amorphous SiO₂/predominantly crystalline HfO₂ with an oxide layer of 75% titanium and 25% indium; r²SCAN with HSE06's opening (remark: a learned potential made the glass); calculated slab band gap 4.283 eV
InBi on top of diamond (001); r²SCAN with HSE06 band edges (remark: this method failed its lab check); Schottky barrier height for electrons 4.34 eV; Schottky barrier height for holes 0.96 eV
Ba on top of AlP (001); r²SCAN with HSE06 band edges (remark: this method failed a lab check: a barrier's change between two contacts on one III–V crystal; this method failed a lab check: a barrier's change between two nitrides or other such compounds on Si or Ge); Schottky barrier height for electrons 0.66 eV; Schottky barrier height for holes 1.60 eV
triclinic Ca₂V₂O₇ (001)/rhombohedral MoS₂ (0001) junction; r²SCAN+rVV10 with HSE06 band edges; valence band lineup (Ca₂V₂O₇ measured from MoS₂) -1.98 eV; conduction band lineup (Ca₂V₂O₇ measured from MoS₂) 1.12 eV
cubic ZnSe (100)/orthorhombic SrBi₂Ta₂O₉ (100) junction; r²SCAN+rVV10 with HSE06 band edges; valence band lineup (ZnSe measured from SrBi₂Ta₂O₉) 2.35 eV; conduction band lineup (ZnSe measured from SrBi₂Ta₂O₉) 0.95 eV
ScPd on top of 6H-SiC (0001̄); DFT-r2SCAN; interfacial energy 1.53 J/m²
ScIr2 on N-terminated diamond(111); DFT-r2SCAN; interfacial energy 4.84 J/m²
monoclinic Ta₂O₅ (100)/orthorhombic GdAlO₃ (001) junction; r²SCAN+rVV10; interfacial work of separation 1.31 J/m²; shortest interatomic distance across the interface 1.99 Å; potential step due to the interface dipole 0.91 eV
orthorhombic SrN₆ (011)/half-Heusler NbFeSb (110) junction; r²SCAN+rVV10; interfacial work of separation 2.56 J/m²; shortest interatomic distance across the interface 1.72 Å; potential step due to the interface dipole -0.09 eV
β-Al0.75Ga1.25O3/β-Al0.25Ga1.75O3 on β-Ga2O3(−201); a dielectric-dependent hybrid with spin–orbit coupling (remark: this method failed a lab check: barrier for holes); valence band lineup (β-Al₀.₇₅Ga₁.₂₅O₃ measured from β-Al₀.₂₅Ga₁.₇₅O₃) -0.083 eV
Ti₅Sn₃ on top of Si (001); r²SCAN with HSE06 band edges (remark: this method failed its lab check); Schottky barrier height for electrons 0.24 eV; Schottky barrier height for holes 0.88 eV
NiGe(010)/Ge(001) junction with Ti replacing Ni at the interface, 1.55 x 10^14 cm^-2; DFT-r2SCAN (remark: an idealized interface; this method failed its lab check); bulk-to-interface segregation energy ΔE_seg (NiGe bulk reference) -0.85 eV
orthorhombic Na₃AgO₂ (001)/tetragonal BiOF (001) junction; r²SCAN+rVV10 with HSE06 band edges; valence band lineup (Na₃AgO₂ measured from BiOF) 3.97 eV
rock-salt MgO (100)/cubic TaN (100) junction, which rearranged; r²SCAN+rVV10 (remark: an idealized interface; this method failed its lab check); reciprocal of the frozen-ion interface capacitance per unit area 1.5 m²/F; clamped-ion EOT penalty 0.5 Å
tetragonal CdSnAs₂ (110)/tetragonal CdZnTe₂ (112) [zincblende (110)] junction, coincidence cell 2; r²SCAN+rVV10 with HSE06 band edges (remark: not checked against measurements); valence band lineup (CdSnAs₂ measured from CdZnTe₂) 0.16 eV; conduction band lineup (CdSnAs₂ measured from CdZnTe₂) -1.18 eV
L10 MnPt (001)/tetragonal BaCu₂O₂ (001); r²SCAN+rVV10 with HSE06 band edges (remark: this method failed a lab check: a barrier's change between two metals on one substrate); Schottky barrier height for electrons 1.83 eV; Schottky barrier height for holes 0.75 eV
hexagonal C (0001)/trigonal La₂O₃ (0001); r²SCAN+rVV10 with HSE06 band edges (remark: this method failed a lab check: a barrier's change between two metals on one substrate); Schottky barrier height for electrons 3.95 eV; Schottky barrier height for holes 1.33 eV
Pmc21 AlGaN2(010) on Fm-3m HfN(100); r²SCAN+rVV10 (remark: this method missed its lab check); film material's bulk static relative permittivity normal to the interface 8.62; clamped-ion bulk permittivity of the film material in the film thickness direction 4.74
orthorhombic Y₃Ge₄ (001)/rhombohedral B₆P (011̄2); r²SCAN+rVV10 with HSE06 band edges (remark: this method failed a lab check: a barrier's change between two metals on one substrate); Schottky barrier height for electrons 1.38 eV; Schottky barrier height for holes 1.82 eV
AuGa₂ on top of Si (111); DFT-r2SCAN; interfacial energy 0.58 J/m²
Sb (0001) on a B-terminated TiB₂ (0001) substrate; r²SCAN+rVV10; interfacial work of separation 1.48 J/m²; wetting angle 0 °; film–substrate separation 2.19 Å
P63mc InN(11-20) on I41/amd TaBO4(100); r²SCAN+rVV10 with HSE06 band edges; valence band lineup (InN measured from TaBO₄) 2.24 eV; conduction band lineup (InN measured from TaBO₄) -2.37 eV
WSi₂N₄/HfSe₃ heterobilayer; r²SCAN+rVV10; E_b 18.53 meV/Å^2; interfacial distance 3.417 Å; interface dipole barrier -0.086 eV
hexagonal PdTe (101̄0)/trirutile Bi₂MgO₆ (110) junction; r²SCAN+rVV10 (remark: this method failed a lab check: work of separation); interfacial work of separation 1.22 J/m²
P21/m HfSe3(001) on P-4m2 CdZnTe2(100) [zincblende (110)]; r²SCAN+rVV10; interfacial work of separation 0.24 J/m²; shortest interatomic distance across the interface 3.78 Å; potential step due to the interface dipole -0.08 eV
Fm-3m Au(100) on Fm-3m CsF(100); r²SCAN+rVV10 with HSE06 band edges (remark: this method failed a lab check: a barrier's change between two metals on one substrate); Schottky barrier height for electrons 5.17 eV; Schottky barrier height for holes 2.17 eV
β-Ga2O3/β-Al0.25Ga1.75O3 on β-Al0.5Ga1.5O3(010); a dielectric-dependent hybrid with spin–orbit coupling; conduction band lineup (β-Al₀.₂₅Ga₁.₇₅O₃ measured from β-Ga₂O₃) 0.242 eV; calculated bandgap of β-Ga₂O₃ 5.159 eV; calculated bandgap of β-Al₀.₂₅Ga₁.₇₅O₃ 5.378 eV
BL InOCl; r²SCAN+rVV10 (remark: this method failed a lab check: normal stiffness); interlayer normal stiffness 33.7 GPa/nm
half-Heusler VFeSb (110)/orthorhombic AlInN₂ (100) [wurtzite (11-20)] junction; r²SCAN+rVV10 with HSE06 band edges; valence band lineup (VFeSb measured from AlInN₂) 1.88 eV; conduction band lineup (VFeSb measured from AlInN₂) 0.81 eV
C₄₉-TiSi₂ on top of Si (111), with Al segregated at the interface; DFT-r2SCAN; interfacial energy 1.32 J/m²
cubic BeSe (110)/monoclinic As₂Te₃ (201) junction; r²SCAN+rVV10 with HSE06 band edges; valence band lineup (BeSe measured from As₂Te₃) -1.24 eV; conduction band lineup (BeSe measured from As₂Te₃) 1.43 eV
P-4m2 InGaP2(100) [zincblende (110)] on Pm-3m Ca3SnO(110); r²SCAN+rVV10; interfacial work of separation 1.17 J/m²; shortest interatomic distance across the interface 2.69 Å; potential step due to the interface dipole 1.94 eV